When one Rh solute atom at a substitutional site 3.4 Å under the FM Ni(100) surface is calculated with r2SCAN+rVV10 on rescaled rev-vdW-DF2 geometries (remark: the same calculation in rev-vdW-DF2 missed its lab check on pure metals), the formation energy of substitutional Rh on the Ni site, referenced to solid Rh and ferromagnetic solid Ni is 0.10 eV and the segregation energy ΔE_seg referenced to a like site 5.2 Å beneath the surface (negative values favour this site) is 0.03 eV.

We ran PBEsol on HSE06 geometries on Ti on Zr's site next to a vacancy of O in monoclinic ZrO2 (P21/c) (charge 0, spin 1, on the O site with 3 Zr at a mean 2.09 Å, about C1 symmetry, nucleus: Zr with 6 O at 2.04 to 2.16 Å, 4.14 Å from the atom with the most spin) (remark: hardly checked against measurements for such a metal; the isotropic part lacks core polarization) and found that its ⁹¹Zr anisotropic hyperfine coupling constant b (A∥ = a + 2b) is -3.64 MHz.

When atomic O adsorbed on Mo(110) precovered with 2.3 acac per nm² (1.75 nm² cell, acac: acetylacetonate) is calculated with RPBE//rev-vdW-DF2 (remark: the same calculation in rev-vdW-DF2 missed its lab check on clean surfaces; the layer has a lower arrangement that the search missed; the clean surface's cell may differ in width), the adsorption energy difference from the bare surface (positive if weaker) is 0.17 eV.

When the reaction Ti(CH3CH(CH3)O)4* → Ti(CH3CH(CH3)O)3* + CH3CH(CH3)O* on Si-terminated C54-TiSi2(111) precovered with 2.8 CH3CH(CH3)O per nm² (1.82 nm² surface supercell) is calculated with harmonic transition-state theory on rev-vdW-DF2 (remark: this method missed its lab check on clean surfaces' barriers; the surface itself rearranges; the search may have missed a lower arrangement of the layer; may be too fast, as any rise to the separated fragments isn't counted), the log10 of the forward rate coefficient in s⁻¹ at 200 °C is -5.5, the log10 of the forward rate coefficient in s⁻¹ at 300 °C is -2.9, the log10 of the forward rate coefficient in s⁻¹ at 400 °C is -1.0 and the log10 of the reactive sticking coefficient at 300 °C, neglecting site blocking by the layer is -14.2.

When an O atom (in Cl3HMoO2; bonded to O and Mo) of the adsorbed product of the step O-MoCl4* + H2O2 → O-MoCl3(OOH)* + HCl (earlier: MoCl5 binds at O-H and loses Cl as HCl) on hydroxylated α-cristobalite SiO2(101) (single silanols, 4.9 OH/nm²) (coverage 0.61 × 10¹⁴ cm⁻²) is calculated with r2SCAN on r2SCAN+rVV10 geometries (remark: the product may have lower forms; less sure, as electrons probably drifted into a level that the hole pulls down), the O Bader charge (core-hole state, incl. hole charge) is -0.24 e and the adsorbate Bader electron gain in the core-hole state (overstates charge transfer) is 0.24.

When a Zn atom (bonded to 4 O; 3.71 Å from the defect) at interstitial H (charge -1; as H on metal; nearest metals In at 1.8 Å, In at 2.0 Å, Zn at 2.9 Å, Zn at 3.1 Å and In at 3.4 Å) in a-InZnO (In:Zn = 2:1) is calculated with HSE06 on r2SCAN geometries (remark: such values missed their lab check; a learned potential made the glass; usually not the lowest form at this charge), the ⁶⁷Zn NMR quadrupolar coupling parameter C_Q is 9.8 MHz.

We ran RPBE//rev-vdW-DF2 on Ti(N(CH3)2)2Cl2 adsorbed on Al-terminated γ-TiAl(110) precovered with 7.3 Cl per nm² (1.37 nm² surface supercell) (remark: the same calculation in rev-vdW-DF2 missed its lab check on clean surfaces; the surface itself rearranges; the layer rearranges into a lower form than its reference; the layer has a lower arrangement that the search missed; the search may have missed a lower arrangement of the layer; may include a further rebuilding of the surface; the layer is metastable) and found that its adsorption energy (negative values indicate binding) is 0.19 eV.

When the reactant complex of the gas-phase protolysis IrF6 + H2O2 → Ir(OOH)F5 + HF (quartet) is calculated with ωB97X-D3(BJ), the hydrogen–fluorine distance for the bond that the reaction forms is 1.29 Å and the Mayer bond index of the H-F bond that the reaction creates is 0.31.

When the reaction Co(acac)2* → Co(CH3C(O)CHC(CH2)O)(acac)* + H* on Si-terminated CoSi2(111) precovered with 4.0 CH3 per nm² (1.49 nm² cell, acac: acetylacetonate) is calculated with RPBE//rev-vdW-DF2 (remark: the surface itself rearranges; the reactant is unbound in this method, so this means little), the activation barrier relative to the adsorbed reactant is 0.33 eV.

We ran DD-PBE0 on HSE06 geometries on an Al-for-Hf substitution adjacent to the H interstitial in ferroelectric orthorhombic hafnium oxide (charge -1, spin 1/2, about C1 symmetry, nucleus: O with 4 Hf at 2.10 to 2.27 Å, 2.27 Å from the atom with the most spin) (remark: this charge is never the stable one; the electron may be partly the host's own) and found that its ¹⁷O Fermi contact term is -13.1 MHz, its anisotropic ¹⁷O hyperfine coupling constant b (A∥ = a + 2b) is -6.82 MHz and its atomic spin population (Voronoi partitioning) is 0.092 electrons.

We ran r2SCAN with half a core hole on an O atom (neighbours Ga at 1.84 Å (which has 4 O), Ga at 1.87 Å (4 O), Ga at 1.97 Å (5 O); 3.14 Å from the defect) at an O vacancy (charge +2; the missing O was bonded to 3 Ga; nearest metals Ga at 1.5 Å, Ga at 2.0 Å, Ga at 2.8 Å, Ga at 3.0 Å and Ga at 3.4 Å) in amorphous Ga-Zn oxide (Ga:Zn = 5:1) (1 eV broadening, energy scale calibrated to ZnO's measured peak) (remark: such values missed their lab check; a learned potential made the glass) and found that its O K-edge absorption threshold (taken at a cross-section of 0.25 Mb) is 533.06 eV, its centroid energy of the O K-edge absorption spectrum between 528 and 548 eV is 539.34 eV, its location of the 1st of 2 maxima in the O K-edge absorption cross-section is 538.0 eV and its hν at the 2nd of 2 O K-edge absorption maxima is 540.5 eV.

When a Li-for-Ga substitution adjacent to a S-for-N substitution in wurtzite gallium nitride (charge -1, atom: S with 1 Li at 2.22 Å and 3 Ga at 2.22 to 2.23 Å, part of the defect) is calculated with r²SCAN, the net Bader charge on S in the ground state is -1.03 e.

We ran LAK on r2SCAN geometries on a Ga atom (bonded to 5 O; 2.87 Å from the defect) at interstitial H (charge +1; as a hydroxyl; nearest metals Ga at 2.5 Å, In at 2.6 Å, Ga at 2.7 Å, In at 2.9 Å and Ga at 2.9 Å) in amorphous oxide with a metal composition of In:Ga:Zn = 2:3:1 (remark: such values missed their lab check; a learned potential made the glass) and found that its ⁷¹Ga QCC (C_Q) is -17.6 MHz.

We ran LAK on r2SCAN geometries on an O atom (bonded to 1 In and 2 Ga; 3.37 Å from the defect) at interstitial H (charge +1; as a hydroxyl; nearest metals Zn at 2.3 Å, Zn at 2.6 Å, In at 2.7 Å, Ga at 2.7 Å and Zn at 2.7 Å) in amorphous InGaZnO4 (cooled at 270 K/ps) (remark: such values missed their lab check; a learned potential made the glass) and found that its ¹⁷O QCC (C_Q) is 3.72 MHz.

When substitutional Be in diamond (carbon) (charge -1, spin 1/2, about C3v symmetry, nucleus: C with 3 C at 1.50 Å and 1 Be at 1.79 Å, with the most spin) is calculated with r2SCAN on HSE06 geometries, the atomic spin population (Voronoi partitioning) is 0.390 electrons.

When the aqueous conversion of [VF(OH)2(H2O)3] (octahedral, triplet) to [VF(OH)2(H2O)2] (trigonal bipyramidal, triplet) (liquid water as the balancing species) is calculated with LC-ωPBE-D3(BJ)/SMD//B3LYP-D4 with no outer waters (remark: not checked against measurements), the ΔG° at 25 °C is -10.7 kJ mol⁻¹.